Simulation summary

We ran DFT (r2SCAN) on orthorhombic YZn6Ga6 (Immm) and found that its 400–700 nm absorption cross section per volume of a sphere in water in the small-particle limit is 6.5 μm²/μm³ and its 700–1350 nm absorption cross section per volume of a sphere in water in the small-particle limit is 1.9 μm²/μm³.

When hexagonal Zr4CuSnC2 (P-6m2) is calculated with DFT (r2SCAN), the 400–700 nm absorption cross section per volume of a sphere in water in the small-particle limit is 14 μm²/μm³ and the 700–1350 nm absorption cross section per volume of a sphere in water in the small-particle limit is 6.9 μm²/μm³.

We ran DFT (r2SCAN) on Sc3RhGa12 (P4/mmm) and found that its 400–700 nm absorption cross section per volume of a sphere in water in the small-particle limit is 11 μm²/μm³ and its 700–1350 nm absorption cross section per volume of a sphere in water in the small-particle limit is 3.4 μm²/μm³.

We ran DFT (r2SCAN) on cubic RhAl7 (Fm-3m) and found that its 400–700 nm absorption cross section per volume of a sphere in water in the small-particle limit is 9.1 μm²/μm³ and its 700–1350 nm absorption cross section per volume of a sphere in water in the small-particle limit is 2.3 μm²/μm³.

When cubic Laves phase EuAl2 is calculated with DFT (r2SCAN), the 400–700 nm absorption cross section per volume of a sphere in water in the small-particle limit is 15 μm²/μm³ and the 700–1350 nm absorption cross section per volume of a sphere in water in the small-particle limit is 5.4 μm²/μm³.

When tetragonal MgPd5Cu4 (P4/mmm) is calculated with DFT (r2SCAN), the 400–700 nm absorption cross section per volume of a sphere in water in the small-particle limit is 20 μm²/μm³ and the 700–1350 nm absorption cross section per volume of a sphere in water in the small-particle limit is 4.7 μm²/μm³.

We ran DFT (r2SCAN) on Pt5In3 (Cmmm) and found that its 400–700 nm absorption cross section per volume of a sphere in water in the small-particle limit is 16 μm²/μm³ and its 700–1350 nm absorption cross section per volume of a sphere in water in the small-particle limit is 4.6 μm²/μm³.

When K3Tl2O4 (C2/c) is calculated with DFT (r2SCAN), the 400–700 nm absorption cross section per volume of a sphere in water in the small-particle limit is 6.0 μm²/μm³ and the 700–1350 nm absorption cross section per volume of a sphere in water in the small-particle limit is 7.2 μm²/μm³.

We ran DFT (r2SCAN) on hexagonal Ti4AlCN2 (P63/mmc) and found that its 400–700 nm absorption cross section per volume of a sphere in water in the small-particle limit is 16 μm²/μm³ and its 700–1350 nm absorption cross section per volume of a sphere in water in the small-particle limit is 3.6 μm²/μm³.

We ran DFT (r2SCAN) on trigonal ScPd2InGa2 (P-3m1) and found that its 400–700 nm absorption cross section per volume of a sphere in water in the small-particle limit is 21 μm²/μm³ and its 700–1350 nm absorption cross section per volume of a sphere in water in the small-particle limit is 5.3 μm²/μm³.

We ran DFT (r2SCAN) on tetragonal TaNb6Pd (I4/mmm) and found that its 400–700 nm absorption cross section per volume of a sphere in water in the small-particle limit is 13 μm²/μm³ and its 700–1350 nm absorption cross section per volume of a sphere in water in the small-particle limit is 2.6 μm²/μm³.

We ran DFT (r2SCAN) on Ir8Cu (I4/mmm) and found that its 400–700 nm absorption cross section per volume of a sphere in water in the small-particle limit is 7.4 μm²/μm³ and its 700–1350 nm absorption cross section per volume of a sphere in water in the small-particle limit is 1.9 μm²/μm³.

We ran r2SCAN+rVV10 on orthorhombic Ca3Ag4Bi4 (Immm) and found that its 400–700 nm absorption cross section per volume of a sphere in water in the small-particle limit is 9.7 μm²/μm³ and its 700–1350 nm absorption cross section per volume of a sphere in water in the small-particle limit is 4.1 μm²/μm³.

When orthorhombic YAu3In (Pmmn) is calculated with DFT (r2SCAN), the 400–700 nm absorption cross section per volume of a sphere in water in the small-particle limit is 23 μm²/μm³ and the 700–1350 nm absorption cross section per volume of a sphere in water in the small-particle limit is 3.7 μm²/μm³.

We ran DFT (r2SCAN) on tetragonal Ca2CuAu4Ge3 (P-4m2) and found that its 400–700 nm absorption cross section per volume of a sphere in water in the small-particle limit is 20 μm²/μm³ and its 700–1350 nm absorption cross section per volume of a sphere in water in the small-particle limit is 7.2 μm²/μm³.

When tetragonal Ti2NiPdAu2Al2 (P-4m2) is calculated with DFT (r2SCAN), the 400–700 nm absorption cross section per volume of a sphere in water in the small-particle limit is 13 μm²/μm³ and the 700–1350 nm absorption cross section per volume of a sphere in water in the small-particle limit is 7.8 μm²/μm³.